DFT results

- N2SeS2O2 [C2/c, No. 15], external pressure of 2 GPa: r2SCAN+D3(BJ) longest Se bond length in the first coordination shell 1.809 Å, relative volume variation -10.48 %
- LaAuSe2 [C2/m, No. 12], (001) biaxial strain, ε = -3%: r2SCAN longest Se bond length in the first coordination shell 2.419 Å, (001) out-of-plane strain 2.912 %
- Cs2KCo3Se6 [C2/m, No. 12], (100) biaxial strain, ε = -2.4%: HSE06 longest Se bond length in the first coordination shell 2.494 Å, (100) out-of-plane strain 1.944 %
- Sc3BiSeTe5 [Cm], +2% biaxial strain in the (100) plane: r2SCAN+rVV10 longest Se bond length in the first coordination shell 3.366 Å, (100) out-of-plane strain -1.459 %
- TeSe2 [C2, No. 5], uniaxially strained by -0.8% along [010]: HSE06+D3 longest Se bond length in the first coordination shell 2.564 Å
- AlBiSe [P2_1/m, No. 11], uniaxially strained by +2.4% along [010]: r2SCAN+D3(BJ) longest Se bond length in the first coordination shell 2.498 Å, ⟨ε_⊥⟩ -0.746 %
- ordered Cd0.4Zn0.6S0.4Se0.6 [Imm2, No. 44], (001) biaxial strain, ε = +1%: r2SCAN longest Se bond length in the first coordination shell 2.632 Å, (001) out-of-plane strain -1.276 %
- Cd3ZnSe4 [Amm2]: HSE06 longest Se bond length in the first coordination shell 2.675 Å
- ordered In2S0.5Se0.5 [C2/m, No. 12], (001) biaxial strain, ε = -1%: r2SCAN longest Se bond length in the first coordination shell 2.941 Å, (001) out-of-plane strain 1.317 %
- Pb2MgSnSe4 [P2/m, No. 10], uniaxially strained by +2.25% along [010]: r2SCAN longest Se bond length in the first coordination shell 3.146 Å, ⟨ε_⊥⟩ -0.658 %
- InSbSe3 [Cmc21], -1.5% uniaxial strain along [100]: r2SCAN+D3(BJ) longest Se bond length in the first coordination shell 3.084 Å, ⟨ε_⊥⟩ 0.625 %
- LiCdInSe3 [Cm], -1.2% biaxial strain in the (001) plane: r2SCAN longest Se bond length in the first coordination shell 2.694 Å, (001) out-of-plane strain 1.340 %
- GeAsSe [Pnna, No. 52], (001) biaxial strain, ε = -3%: r2SCAN+D3(BJ) longest Se bond length in the first coordination shell 2.363 Å, (001) out-of-plane strain 2.584 %
- YHOSe [P2_1/m, No. 11], (001) biaxial strain, ε = -4.5%: HSE06 longest Se bond length in the first coordination shell 3.049 Å, (001) out-of-plane strain 4.169 %
- Cu2ZnSiSSe3 [Cm, No. 8], (001) biaxial strain, ε = +0.8%: HSE06 longest Se bond length in the first coordination shell 2.513 Å, (001) out-of-plane strain -0.941 %
- Ca6Se3O2 [C2/m, No. 12], (001) biaxial strain, ε = +1%: r2SCAN longest Se bond length in the first coordination shell 2.929 Å, (001) out-of-plane strain -0.545 %
- ordered CuAlSe0.5S1.5 [C2, No. 5], uniaxially strained by -1% along [010]: HSE06 longest Se bond length in the first coordination shell 2.453 Å, ⟨ε_⊥⟩ 0.365 %
- Ba6Se3TeS2 [C2/m], -3% biaxial strain in the (001) plane: r2SCAN longest Se bond length in the first coordination shell 3.346 Å, (001) out-of-plane strain 1.998 %
- ordered Cd0.6Zn0.4Se0.8Te0.2 [Cm, No. 8], external pressure of 6 GPa: HSE06 longest Se bond length in the first coordination shell 2.600 Å, relative volume variation -9.028 %
- ordered Zn0.5Cd0.5S0.5Se0.5 [Cm, No. 8], external pressure of 1 GPa: r2SCAN longest Se bond length in the first coordination shell 2.643 Å, relative volume variation -1.530 %
- SnPb3STeSe2 [Pmm2]: r2SCAN longest Se bond length in the first coordination shell 3.334 Å
- Mg2Cd3S4Se [Imm2], -0.75% biaxial strain in the (001) plane: r2SCAN longest Se bond length in the first coordination shell 2.631 Å, (001) out-of-plane strain 1.086 %
- BaAg2SiS3Se [P1]: r2SCAN longest Se bond length in the first coordination shell 2.894 Å
- AlSeCl7 [P1], at 8 GPa: r2SCAN+D3(BJ) longest Se bond length in the first coordination shell 2.161 Å, relative volume variation -23.23 %